Computed values

Nb6RhAu (space group Pm-3), Cd substituting for Au, 1 in 4 by vdW-DF2 (remark: doubtful: it includes the strain energy of another functional's geometry) -> ΔE$_{sub}$ 1.02 eV
TiVMoCo (space group P4mm, no. 99), (1 1 0) facet, 8.5-Å-thick slab by DFT (PBEsol) -> WF 4.50 eV